Compound; Space group; System; Method; Remark; Result
SiO2 film on the Si(001) substrate; -; "O atom (bonded to 2 Si at 1.63 to 1.64 Å with an angle of 149°; 1.6 Å from the defect's centre; 0.7 Å into the Si from the interface) at a Si dangling bond (backed by two Si and one O) (charge 0; spin moment 1 μB; 1.3 Å into the Si from the interface) in a stack"; r2SCAN ΔSCF on HSE06 geometries; "atoms' shifts narrowly missed their lab check; one small model of the interface; the mean of any spin-split line; includes this model's interface dipole"; O 1s binding energy shift relative to the average inside the defect-free amorphous SiO2 -1.54 eV
amorphous SiO2 on β-Ga2O3(001); -; "O atom (bonded to 2 Si at 1.61 to 1.62 Å with an angle of 136°; 6.1 Å into the amorphous SiO2 from the interface) in a stack"; PBEsol ΔSCF on HSE06 geometries; "atoms' shifts narrowly missed their lab check; one small model of the interface; includes this model's interface dipole"; "O 1s core-level shift relative to the mean binding energy inside the β-Ga2O3 1.06 eV; initial-state part of the O 1s shift (relative to the mean line inside the β-Ga2O3) -0.51 eV; final-state (screening) part of the O 1s shift (relative to the mean line inside the β-Ga2O3) 1.57 eV"
a-InGaZnO (In:Ga:Zn = 3:1:1); -; "O atom (neighbours Ga at 1.87 Å (which has 4 O), In at 2.04 Å (5 O), In at 2.04 Å (4 O); 2.4 Å from the defect) at an O vacancy holding one H (charge +1; as H on metal; the missing O was bonded to 4 In; nearest metals In at 2.1 Å, In at 2.3 Å, In at 2.3 Å, In at 2.5 Å and In at 3.1 Å)"; HSE06 ΔSCF on r2SCAN geometries; "not checked against measurements; a learned potential made the glass; without the cell's charged background, about 0.2 eV higher per unit of positive charge"; ΔE_B(O 1s) with respect to the pristine-film O average 0.38 eV
SiO2 on GaN(1-100); -; "O atom (bonded to 1 H at 0.97 Å, 1 Si at 1.71 Å and 1 Ga at 2.00 Å; 1.7 Å from the defect's centre; 0.9 Å into the amorphous SiO2 from the interface) at a Ga dangling bond (backed by three N) with added H (charge +2; 0.3 Å into the amorphous SiO2 from the interface) in a stack"; PBEsol ΔSCF on HSE06 geometries; "atoms' shifts narrowly missed their lab check; one small model of the interface; the passivant doesn't stay bonded at the defect; a bond of the stack has broken; the defect has rebonded away from its first site"; "O 1s binding energy shift relative to the average inside the defect-free amorphous SiO2 2.84 eV; initial-state (IS) core-level shift ΔE_IS of O 1s, with the mean binding energy inside the defect-free amorphous SiO2 taken as zero 3.44 eV; O 1s binding energy shift arising from final-state effects, relative to the average line inside the amorphous SiO2 in the absence of the defect -0.60 eV"
amorphous In-Zn oxide (In:Zn = 2:1); -; "O atom (neighbours In at 2.00 Å (which has 4 O), In at 2.12 Å (6 O), In at 2.16 Å (6 O); 2.0 Å from the defect) at an O vacancy (charge +2; the missing O was bonded to 3 In and 1 Zn; nearest metals In at 2.0 Å, Zn at 2.4 Å, In at 2.5 Å, In at 2.6 Å and Zn at 3.2 Å)"; LAK ΔSCF on r2SCAN geometries; "not checked against measurements; a learned potential made the glass; without the cell's charged background, about 0.2 eV higher per unit of positive charge"; ΔE_B(O 1s) with respect to the pristine-film O average 0.27 eV
amorphous oxide of In and Ga in the atomic ratio 1:1; -; "O atom (neighbours Ga at 1.96 Å (which has 5 O), In at 2.15 Å (5 O), In at 2.21 Å (4 O), In at 2.31 Å (6 O); 2.65 Å from the defect) at an O vacancy holding one H (charge +1; as H on metal; the missing O was bonded to 2 In and 1 Ga; nearest metals Ga at 1.7 Å, In at 2.2 Å, In at 2.3 Å, In at 3.6 Å and In at 3.7 Å)"; r2SCAN ΔSCF; "not checked against measurements; a learned potential made the glass; without the cell's charged background, about 0.2 eV higher per unit of positive charge"; ΔE_B(O 1s) with respect to the pristine-film O average 0.90 eV
amorphous oxide of In and Ga in the atomic ratio 1:2; -; "O atom (of a hydroxyl; neighbours Ga at 2.00 Å (which has 5 O), In at 2.19 Å (5 O), In at 2.40 Å (6 O); H at 0.986 Å; 0.99 Å from the defect) at interstitial H (charge +1; as a hydroxyl; nearest metals Ga at 2.5 Å, In at 2.6 Å, Ga at 2.6 Å, In at 2.7 Å and In at 2.9 Å)"; HSE06 ΔSCF on r2SCAN geometries; "a learned potential made the glass; without the cell's charged background, about 0.2 eV higher per unit of positive charge"; ΔE_B(O 1s) with respect to the pristine-film O average 1.71 eV
amorphous HfO2/monolayer MoS2 stack; -; "O atom (bonded to 3 Hf at 2.12 to 2.29 Å; 0.0 Å from the defect's centre; 2.0 Å into the amorphous HfO2 from the interface) at an O dangling bond (backed by three Hf) (charge 0; spin moment 1 μB; 2.0 Å into the amorphous HfO2 from the interface) in a stack"; HSE06 ΔSCF on HSE06+D3(BJ) geometries; "atoms' shifts narrowly missed their lab check; one small model of the interface; the mean of any spin-split line; the carrier is trapped on other atoms nearby"; defect-induced shift in the O 1s binding energy of the same atom -2.24 eV
a-InGaZnO (In:Ga:Zn = 10:1:1); -; "O atom (neighbours Zn at 1.86 Å (which has 4 O), In at 2.08 Å (6 O), In at 2.14 Å (4 O); 2.7 Å from the defect) at an O vacancy (charge 0; the missing O was bonded to 2 In, 1 Ga and 1 Zn; nearest metals In at 1.4 Å, Ga at 1.7 Å, In at 2.5 Å, Zn at 2.6 Å and In at 3.5 Å)"; LAK ΔSCF on r2SCAN geometries; "not checked against measurements; a learned potential made the glass"; ΔE_B(O 1s) with respect to the pristine-film O average -0.49 eV
TiN(001)/a-Al2O3/TiN(001) stack with 5.2 extra O atoms per nm²; -; "O atom (bonded to 4 Al at 1.84 to 2.18 Å; 2.9 Å from the defect's centre; 5.0 Å into the amorphous Al2O3 from the electrode's outer plane) at an O vacancy (2.1 Å into the amorphous Al2O3 from the electrode's outer plane) in a stack"; LAK ΔSCF on r2SCAN geometries; "atoms' shifts narrowly missed their lab check; one small model of the interface; the stack has a lower, rebuilt form; the shift's zero is unsure by a few tenths of an eV"; O 1s BE shift (reference: mean peak position in defect-free amorphous Al2O3, 3–5.5 Å from the metal) 1.79 eV
a-InGaZnO (In:Ga:Zn = 1:2:1); -; "O atom (of a hydroxyl; neighbours Ga at 1.84 Å (which has 4 O), Zn at 2.11 Å (5 O); H at 0.989 Å; 0.99 Å from the defect) at an O vacancy holding two H (charge +2; as one H on metal and a hydroxyl; the missing O was bonded to 2 Ga and 1 Zn; nearest metals Ga at 1.7 Å, Zn at 2.1 Å, Ga at 2.9 Å, Ga at 3.1 Å and Zn at 3.3 Å)"; HSE06 ΔSCF on r2SCAN geometries; "a learned potential made the glass; includes a lasting rearrangement of the glass; without the cell's charged background, about 0.2 eV higher per unit of positive charge"; ΔE_B(O 1s) with respect to the pristine-film O average 1.16 eV
(010)-oriented monoclinic HfO2 between (110)-oriented tungsten electrodes with an additional 5.6 oxygen atoms per square nanometre; -; "O atom (bonded to 1 W at 2.10 Å and 2 Hf at 2.13 to 2.17 Å; 2.5 Å from the defect's centre; 2.2 Å into the monoclinic HfO2(010) from the electrode's outer plane) at an O vacancy (3.9 Å into the monoclinic HfO2(010) from the electrode's outer plane) in a stack"; r2SCAN ΔSCF; "atoms' shifts narrowly missed their lab check; one small model of the interface; includes a wider rearrangement of the stack"; defect-induced shift in the O 1s binding energy of the same atom -0.85 eV
a-Al2O3/a-InGaZn4O7 stack; -; "O atom (bonded to 1 H at 0.97 Å, 1 Ga at 1.88 Å, 1 Zn at 1.96 Å and 1 In at 2.30 Å; bonded to the added H; 4.2 Å into the amorphous InGaZn4O7 from the interface) at C on O's site with added H (charge +7; 2.8 Å into the amorphous InGaZn4O7 from the interface) in a stack"; PBEsol ΔSCF on HSE06 geometries; "atoms' shifts narrowly missed their lab check; one small model of the interface; includes a wider rearrangement of the stack; an unsure alignment; atoms move off their sites"; "defect-induced shift in the O 1s binding energy of the same atom 2.92 eV; O 1s initial-state shift referenced to the same atom without the defect 2.32 eV; contribution of final-state screening to the oxygen 1s XPS shift compared with the same atom without the defect 0.60 eV"
bare cubic TaN(100), distorted; -; "O atom (bonded to C; one of 2 alike) of intact adsorbed dicobalt hexacarbonyl tert-butylacetylene, coverage 0.65 per nm²"; RPBE ΔSCF on r2SCAN+rVV10 geometries; "not checked against measurements; the thin slab distorts; the surface is metastable, as it has a lower form; a lower magnetic state wasn't used; partly dissociated, with a bond stretched by over 18%; the slab is probably too thin, so it may be 0.4 eV off; a charge-transfer final state, so the main line may lie higher"; ΔE_B(O 1s) + Φ(adsorbate-free surface), relative to gaseous Co2(CO)6(HC≡CtBu), O bonded to C -3.52 eV
clean (110) surface of tantalum; -; "O atom (bonded to C; one of 2 alike) of intact adsorbed Mo(CO)6, adsorption density 0.81 nm⁻²"; RPBE ΔSCF on r2SCAN+rVV10 geometries; "not checked against measurements; a charge-transfer final state, so the main line may lie higher"; O 1s XPS chemical shift (work function of the adsorbate-free surface added) from O bound to C in gas-phase molybdenum hexacarbonyl -2.65 eV
a-InGaZnO (In:Ga:Zn = 1:1:2); -; "O atom (of a hydroxyl; neighbours Zn at 1.94 Å (which has 4 O), Zn at 2.07 Å (4 O), In at 2.30 Å (6 O); H at 0.985 Å; 0.99 Å from the defect) at an O vacancy holding two H (charge +2; as one H on metal and a hydroxyl; the missing O was bonded to 2 In and 2 Zn; nearest metals Zn at 1.9 Å, In at 2.2 Å, In at 2.5 Å, Zn at 2.6 Å and Ga at 3.3 Å)"; HSE06 ΔSCF on r2SCAN geometries; "a learned potential made the glass; without the cell's charged background, about 0.2 eV higher per unit of positive charge"; ΔE_B(O 1s) with respect to the pristine-film O average 1.72 eV
clean (111) surface of copper; -; O atom (bonded to C and Al) of intact adsorbed Al(OMe)3, adsorption density 1.14 nm⁻²; r2SCAN ΔSCF on r2SCAN+rVV10 geometries; not checked against measurements; "core-level O 1s binding-energy shift (relative to O bonded to C and Al in gaseous Al(OMe)3, after adding the adsorbate-free surface's work function) -1.91 eV; initial-state part of the O 1s shift (relative to O bonded to C and Al in gaseous Al(OMe)3, after adding the adsorbate-free surface's work function) 0.21 eV; final-state (screening) part of the O 1s shift (relative to O bonded to C and Al in gaseous Al(OMe)3, after adding the adsorbate-free surface's work function) -2.12 eV"
non-crystalline Al2O3 on the (-201) plane of beta-phase Ga2O3; -; "O atom (bonded to 1 H at 0.96 Å and 3 Ga at 2.02 to 2.10 Å; bonded to the added H; 1.4 Å into the β-Ga2O3 from the interface) at an O vacancy with added 2 H (charge +2; 0.6 Å into the amorphous Al2O3 from the interface) in a stack"; PBEsol ΔSCF on HSE06 geometries; "atoms' shifts narrowly missed their lab check; one small model of the interface; the glass has partly ordered; atoms move off their sites"; "ΔE_B(O 1s) relative to the mean line in defect-free β-Ga2O3 1.82 eV; initial-state part of the O 1s shift (relative to the mean line inside the β-Ga2O3 without the defect) 1.14 eV; final-state (screening) part of the O 1s shift (relative to the mean line inside the β-Ga2O3 without the defect) 0.68 eV"
a-HfO2/a-In2O3 stack; -; "O atom (bonded to 4 In at 2.16 to 2.27 Å; 2.8 Å from the defect's centre; 4.8 Å into the amorphous In2O3 from the interface) at an O vacancy with added 2 F (charge 0; 5.5 Å into the amorphous In2O3 from the interface) in a stack"; r2SCAN ΔSCF on HSE06 geometries; "atoms' shifts narrowly missed their lab check; one small model of the interface; includes a wider rearrangement of the stack"; defect-induced shift in the O 1s binding energy of the same atom 0.22 eV
MIM structure with a monoclinic HfO2(001) dielectric and TiN(111) electrodes; -; "O atom (bonded to 3 Hf at 2.05 to 2.11 Å; 2.5 Å from the defect's centre; 3.3 Å into the monoclinic HfO2(001) from the electrode's outer plane) at interstitial O (0.9 Å outside the electrode's outer plane) in a stack"; r2SCAN ΔSCF; "atoms' shifts narrowly missed their lab check; one small model of the interface"; defect-induced shift in the O 1s binding energy of the same atom -0.05 eV
amorphous oxide of Ga and Zn in the atomic ratio 1:1; -; "O atom (neighbours Ga at 1.84 Å (which has 4 O), Zn at 1.87 Å (3 O), Zn at 1.91 Å (4 O); 3.13 Å from the defect) at an O vacancy holding one H (charge +1; as H on metal; the missing O was bonded to 1 Ga and 2 Zn; nearest metals Ga at 1.7 Å, Zn at 2.0 Å, Zn at 2.2 Å, Zn at 2.9 Å and Zn at 3.8 Å)"; r2SCAN ΔSCF; "not checked against measurements; a learned potential made the glass; without the cell's charged background, about 0.2 eV higher per unit of positive charge"; ΔE_B(O 1s) with respect to the pristine-film O average -0.54 eV
hydroxylated monoclinic ZrO2(001) surface (7.5 bridging OH/nm²); -; "O atom (in C4H13HfN2O; bonded to H and Hf, and to Zr of the surface) of the adsorbed product of the step O-Hf(NMe2)3* + H2O → O-Hf(NMe2)2(OH)* + HNMe2 (earlier: Hf(NMe2)4 binds at O-H and loses NMe2 as HNMe2), adsorption density 0.93 nm⁻²"; PBEsol ΔSCF on r2SCAN+rVV10 geometries; "not checked against measurements; the product may have lower forms"; XPS chemical shift of O 1s vs. O bonded to 2 H in H2O(g) -3.19 eV
amorphous HfO2 between Ti3AlC(001) electrodes; -; "O atom (bonded to 4 Hf at 2.03 to 2.46 Å; 3.2 Å from the defect's centre; 4.5 Å into the amorphous HfO2 from the electrode's outer plane) at Cl on O's site (1.9 Å into the amorphous HfO2 from the electrode's outer plane) in a stack"; r2SCAN ΔSCF; "atoms' shifts narrowly missed their lab check; one small model of the interface; the stack's own moments are left out"; defect-induced shift in the O 1s binding energy of the same atom 0.20 eV
gaseous nitric acid (HNO3); -; "O atom (bonded to N; one of 2 alike), gas phase, single molecule"; all-electron r2SCAN ΔSCF on r2SCAN+rVV10 geometries; -; XPS chemical shift of O 1s vs. O bonded to 2 H in H2O(g) 0.61 eV
monoclinic HfO2; P21/c; sulfur on the oxygen site complexed with calcium on the hafnium site, charge 0, on the O site with 3 Hf at 2.04 to 2.14 Å, atom: O with 1 S at 1.70 Å, 2 Hf at 2.11 to 2.44 Å and 1 Ca at 2.24 Å, 1.7 Å from the defect; r2SCAN ΔSCF; such values missed their lab check; "O 1s XPS chemical shift vs. the equivalent site in the defect-free crystal 1.69 eV; O 1s core-level shift with respect to the site-averaged pristine bulk value 1.44 eV; initial-state O 1s binding-energy shift with respect to the corresponding site in the pristine crystal 1.80 eV; final-state term of the O 1s CLS (referenced to the equivalent site in the defect-free bulk) -0.11 eV"
buckled-dimer Si0.5Ge0.5(100)p(2×2) surface without adsorbates; -; O atom (bonded to 2 O) of intact adsorbed O3, adsorption density 0.82 nm⁻²; r2SCAN ΔSCF on r2SCAN+rVV10 geometries; "not checked against measurements; one random arrangement of the alloy; at best metastable, as a reacted form is lower; less sure, as electrons probably drifted into a level that the hole pulls down"; "O 1s XPS binding-energy shift relative to O bonded to 2 O in O3 gas -9.44 eV; final-state shift ΔE_f of the O 1s level relative to O bonded to 2 O in gaseous O3 -4.48 eV"
α-cristobalite SiO2(101) (Si-H density 4.9 nm⁻²); -; "O atom (in HO2; bonded to O, and to Si of the surface) of reacted O2 (turned into HO2 (with H from the slab, on Si)), adsorption density 0.61 nm⁻²"; PBEsol ΔSCF on r2SCAN+rVV10 geometries; "not checked against measurements; other products may be lower; less sure, as electrons probably drifted into a level that the hole pulls down"; XPS chemical shift of O 1s vs. O bonded to 2 H in H2O(g) -0.89 eV
a-Al2O3/a-In3GaZn2O8 stack; -; "O atom (bonded to 1 H at 0.97 Å, 1 Al at 2.08 Å, 1 Zn at 2.08 Å and 1 Ga at 2.12 Å; bonded to the added H; 0.6 Å into the amorphous In3GaZn2O8 from the interface) at Ti on In's site with added H (charge +2; 1.9 Å into the amorphous In3GaZn2O8 from the interface) in a stack"; PBEsol ΔSCF on HSE06 geometries; "atoms' shifts narrowly missed their lab check; one small model of the interface"; "O 1s binding energy shift relative to the average inside the defect-free amorphous In3GaZn2O8 2.27 eV; initial-state (IS) core-level shift ΔE_IS of O 1s, with the mean binding energy inside the defect-free amorphous In3GaZn2O8 taken as zero 1.18 eV; O 1s binding energy shift arising from final-state effects, relative to the average line inside the amorphous In3GaZn2O8 in the absence of the defect 1.09 eV"
amorphous oxide of In and Zn in the atomic ratio 1:2; -; "O atom (neighbours Zn at 1.95 Å (which has 5 O), Zn at 1.95 Å (4 O), Zn at 2.01 Å (5 O), In at 2.11 Å (5 O); 3.52 Å from the defect) at an O vacancy holding one H (charge +1; as H on metal; the missing O was bonded to 1 In and 3 Zn; nearest metals Zn at 1.7 Å, Zn at 2.0 Å, Zn at 2.3 Å, In at 2.8 Å and In at 3.1 Å)"; r2SCAN ΔSCF; "not checked against measurements; a learned potential made the glass; includes a lasting rearrangement of the glass; without the cell's charged background, about 0.2 eV higher per unit of positive charge"; ΔE_B(O 1s) with respect to the pristine-film O average 0.26 eV
amorphous Si2N2O with 1.7 NH2, 3.4 OH and 3.4 NH per nm²; -; "O atom (in C2HF3O2; bonded to H and C; accepting an H bond from O) of reacted CF3COOH (inserted into a surface Si-N bond), coverage 0.85 per nm²"; r2SCAN ΔSCF on r2SCAN+rVV10 geometries; "not checked against measurements; one small patch, and a learned potential made the glass; the surface is metastable, as it has a lower form; other products may be lower"; "binding-energy shift ΔE_b of the O 1s photoemission peak, taking O attached to both H and C in gas-phase CF3COOH as zero -2.64 eV; initial-state contribution to the O 1s core-level shift relative to O bonded to H and C in gaseous CF3COOH -1.30 eV; screening part of the O 1s BE shift vs. the O with H and C neighbors in gaseous CF3COOH -1.34 eV"
SiO2 on InGaZnO4 (both amorphous, model 2); -; "O atom (bonded to 2 Si at 1.72 to 1.73 Å and 1 In at 2.19 Å; 4.6 Å from the defect's centre; 0.3 Å into the amorphous SiO2 from the interface) at an O vacancy (charge +2; 2.9 Å into the amorphous SiO2 from the interface) in a stack"; HSE06 ΔSCF; "atoms' shifts narrowly missed their lab check; one small model of the interface; includes a wider rearrangement of the stack; atoms move off their sites; not converged with the cell's size"; defect-induced shift in the O 1s binding energy of the same atom 3.25 eV
HfZrO4; Pc; oxygen self-interstitial complexed with tantalum on the hafnium site, polar orthorhombic phase, Hf and Zr in alternate (001) planes, charge -1, atom: O with 1 Ta at 2.04 Å, 2 Zr at 2.10 to 2.12 Å and 5 O at 2.29 to 2.52 Å, part of the defect; PBEsol ΔSCF on r2SCAN geometries; such values missed their lab check; O 1s core-level shift with respect to the site-averaged pristine bulk value -0.64 eV